According to r²SCAN+rVV10, RuPdAs6 (Pn-3) has an average volume per atom of 19.4 Å³ per atom.
According to r²SCAN, YAl2N3 (#36) has an average volume per atom of 12.4 Å³ per atom.
According to r²SCAN, Sr19O18(O2)2 (#123) has an average volume per atom of 17.3 Å³ per atom.
At the HSE06 level, Sr4Sn12GeO15 (P3) shows an average volume per atom of 20.0 Å³ per atom.
According to r²SCAN, Sc2WAl3 (#212) has an average volume per atom of 18.1 Å³ per atom.
At the r²SCAN level, SrY2Rh9 (#166) shows an average volume per atom of 17.4 Å³ per atom.
According to r²SCAN, Ba3MgGe2O8 (#147) has an average volume per atom of 15.0 Å³ per atom.
At the r²SCAN+rVV10 level, NaPtGa2 (#166) shows an average volume per atom of 18.7 Å³ per atom.
According to r²SCAN, KBaBiHfO6 (F-43m) has an average volume per atom of 14.5 Å³ per atom.
At the r²SCAN+rVV10 level, CaNiBN (#129) shows an average volume per atom of 11.6 Å³ per atom.
According to PBEsol, PdZrTe (#129) has an average volume per atom of 20.7 Å³ per atom.
According to r²SCAN+rVV10, Na2Ta3Ru8In2Sn5 (#123) has an average volume per atom of 17.8 Å³ per atom.
At the r²SCAN+rVV10 level, Ta3MoS8 (P63/mmc) shows an average volume per atom of 19.1 Å³ per atom.
According to r²SCAN, NbPt (#47) has an average volume per atom of 16.5 Å³ per atom.
According to r²SCAN, Zn2GaAlAs2S2 (#6) has an average volume per atom of 21.2 Å³ per atom.
According to r²SCAN, Si2As2H7 (#2) has an average volume per atom of 16.4 Å³ per atom.
According to r²SCAN+U, AgWO4 (#2) has an average volume per atom of 12.8 Å³ per atom.
According to r²SCAN, Sc2TaAgC2 (#194) has an average volume per atom of 14.7 Å³ per atom.
According to r²SCAN+rVV10, Na3NbSe4 (#43) has an average volume per atom of 26.4 Å³ per atom.
According to r²SCAN+rVV10, Pd3Au6Sn (#65) has an average volume per atom of 16.7 Å³ per atom.
At the HSE06 level, LaBiInGaO6 (#7) shows an average volume per atom of 12.9 Å³ per atom.
At the PBEsol level, Zr4NbHgCdTlB8 (#156) shows an average volume per atom of 13.0 Å³ per atom.
At the r²SCAN+rVV10 level, Ca3PbSe3S (#221) shows an average volume per atom of 26.1 Å³ per atom.
At the r²SCAN level, KSr7Ir4Ta4O24 (#1) shows an average volume per atom of 12.6 Å³ per atom.